Simulation summary

formula & symmetry & case & theory & remark & calculated band gap [eV] & measured \\
\hline
InGaO$_{3}$ & R32 & +4.5% shear strain between [0001] and [1-100] & HSE06@PBE & doubtful: the step to a band edge, which was taken from another method's bands, may not hold here & 2.91 & unstrained InGaO3 (β-Ga2O3 type, C2/m): band gap 3.3 eV (approximate) \\
InSe & - & sheet & vdW-DF-C09 & - & 1.73 & - \\